Simulation summary

Q: What does r²SCAN give for Cs₂VF₄ (No. 139)?
A: The formation enthalpy is -3.04 eV atom⁻¹.

Q: What does GGA-PBEsol give for In2SbGaAlAs5 (Cm)?
A: The formation enthalpy is -0.11 eV atom⁻¹.

Q: What does r²SCAN give for CaTiCu₂Ge (No. 119)?
A: The formation enthalpy is -0.24 eV atom⁻¹.

Q: What does AM05 give for Pt₂Ag₅ (No. 12) (remark: doubtful: it includes the strain energy of another functional's geometry)?
A: The formation enthalpy is 0.03 eV atom⁻¹.

Q: What does AM05 give for MgCdSnSe2S (Cm) (remark: doubtful: it includes the strain energy of another functional's geometry)?
A: The formation enthalpy is -0.68 eV atom⁻¹.

Q: What does SevenNet-0 (machine-learned potential) give for ordered Al₀.₅Ga₀.₅P₀.₇₅As₀.₂₅ (No. 156)?
A: The formation enthalpy is -0.49 eV atom⁻¹.

Task: estimate the optB88-vdW result for RuPtAl2 (P4/mmm).
Answer: formation enthalpy -0.92 eV atom⁻¹

Q: What does DFT-LDA give for CoAgCu₃ (No. 160) (remark: doubtful: it includes the strain energy of another functional's geometry)?
A: The formation enthalpy is 0.22 eV atom⁻¹.

Q: What does DFT-LDA give for Na₂CuAsS₄ (No. 121)?
A: The formation enthalpy is -0.56 eV atom⁻¹.

Task: estimate the GGA-PBEsol result for InAl2P2Sb (Imm2).
Answer: formation enthalpy -0.29 eV atom⁻¹

Task: estimate the r2SCAN+D3(BJ)-ATM result for ordered Mg₀.₄Zn₀.₆S (No. 139).
Answer: formation enthalpy -1.14 eV atom⁻¹

Task: estimate the vdW-DF result for BaMg₂Si₂ (No. 139).
Answer: formation enthalpy -0.42 eV atom⁻¹